Within r2SCAN, tetragonal Th$_2$Al [#140] (remark: metallic, and in good metals electrons carry most of the heat) is found to have a K/μ of 2.46, a longitudinal sound velocity of 3.34 km s⁻¹, a sound velocity v$_T$ (shear mode) of 1.71 km s⁻¹, a Debye velocity of 1.92 km s⁻¹, a characteristic Debye temperature Θ of 188 K and a theoretical minimum κ$_L$ of 0.41 W m⁻¹ K⁻¹.
CrFe5Ir6 [Immm] was studied in r2SCAN, where its N(E$_F$) equals 0.43 per eV per atom.
monoclinic Tl$_2$MoCl$_2$F$_4$ [#12] was studied in r2SCAN+U, where its electron band mass equals 20.00 m_0.
Within r2SCAN, monoclinic AgMnS$_2$ [#12] is found to have a Fermi-level DOS projected onto Ag 4d orbitals (per eV per Ag atom) of 0.022, a Fermi-level DOS projected onto Mn 3d orbitals (per eV per Mn atom) of 0.32 and a Fermi-level DOS projected onto S 3p orbitals (per eV per S atom) of 0.23.
Within r2SCAN, orthorhombic BaNdSn$_2$S$_6$ [#26] is found to have a hole effective mass along a of 3.0 m_0, a c-axis hole mass m$_h$,c of 4.0 m_0 and a hole effective mass along the b axis of 32 m_0.
Within r2SCAN, LaHf2Sn [Cmcm] is found to have a mean atomic volume of 27.4 Å³ per atom.
cubic ZrO2 [Fm-3m] was studied in r2SCAN, where its single-crystal elastic constant C11 equals 565 GPa, its single-crystal elastic constant C12 equals 104 GPa and its single-crystal elastic constant C44 equals 70.4 GPa. Measurements on it find a C11 of 410 GPa (cubic, single crystal), a C12 of 110 GPa (cubic, single crystal) and a C44 of 60 GPa (cubic, single crystal).
Within r2SCAN+rVV10, monoclinic Na$_3$DyCl$_6$ [#14] is found to have a K/μ of 2.09, a longitudinal sound velocity of 3.68 km s⁻¹, a sound velocity v$_T$ (shear mode) of 1.99 km s⁻¹, a Debye velocity of 2.22 km s⁻¹, a characteristic Debye temperature Θ of 228 K and a theoretical minimum κ$_L$ of 0.51 W m⁻¹ K⁻¹.
trigonal TlAgTiBr$_6$ [#149] was studied in r2SCAN+rVV10, where its Tl 6s electron count per atom (filled states) equals 1.9, its Tl 6s-band center vs. VBM (occupied states) equals -4.01 eV, its Tl 6p electron count per atom (filled states) equals 0.8, its Ag 4d electron count per atom (filled states) equals 9.9, its Ag 4d-band center vs. VBM (occupied states) equals -2.31 eV and its Ti 3d electron count per atom (filled states) equals 2.5.
triclinic KPu$_2$Br$_8$ [#2] was studied in r2SCAN+U, where its average Bader charge of K equals 0.89 e, its average Bader charge of Pu equals 2.06 e and its average Bader charge of Br equals -0.63 e.
Within r2SCAN, LaNi4Cu [Cmmm] is found to have an electric field gradient V$_{zz}$ at La of 6.96 ×10²¹ V/m², an asymmetry parameter of the electric field gradient at La of 0.12, an abs(C$_Q$) for La of 34.7 MHz, a highest NQR transition frequency for La of 7.42 MHz, an electric field gradient V$_{zz}$ at Cu of -5.81 ×10²¹ V/m² and an asymmetry parameter of the electric field gradient at Cu of 0.92.
Within r2SCAN, tetragonal La$_2$Cu$_4$InGa$_3$ [#115] is found to have a ρλ figure of merit along the worst transport axis of 18.8 ×10⁻¹⁶ Ω m².
tetragonal Zr$_2$MnIr [#123] was studied in r2SCAN, where its magnetic moment on the zirconium atom equals -0.40 μB, its magnetic moment on the manganese atom equals 3.20 μB and its magnetic moment on the iridium atom equals 0.32 μB.
Ti2NbSi6 [C222] was studied in r2SCAN, where its absorption cross section per unit volume of a small sphere in water from 400 to 700 nm equals 9.6 μm²/μm³ and its absorption cross section per unit volume of a small sphere in water from 700 to 1350 nm equals 5.6 μm²/μm³.
Within r2SCAN+U, Ba7Ca2Mn3V2O20 [R-3m] is found to have a single-crystal elastic constant C11 of 160 GPa, a single-crystal elastic constant C12 of 61.3 GPa, a single-crystal elastic constant C13 of 53.4 GPa, a single-crystal elastic constant C33 of 207 GPa, a single-crystal elastic constant C44 of 38.3 GPa and a single-crystal elastic constant C14 of -1.9 GPa.
trigonal Cs$_3$BaGe$_2$Br$_9$ [#164] was studied in r2SCAN+rVV10, where its Cs 5p electron count per atom (filled states) equals 6.0, its Cs 5p-band center vs. VBM (occupied states) equals -8.20 eV, its Ba 5p electron count per atom (filled states) equals 6.0, its Ba 5p-band center vs. VBM (occupied states) equals -12.53 eV, its Ge 4s electron count per atom (filled states) equals 1.9 and its Ge 4s-band center vs. VBM (occupied states) equals -6.54 eV.